Simulation summary

Formula & Space group & Theory & Result \\
\hline
Ta2AgLiS6 & R3 & mTASK & reciprocal of the direction-averaged inverse hole effective mass 1.042 m₀ \\
HgSnSrO2Br2 & Cm & mTASK & electron effective mass m* 1.13 m₀ \\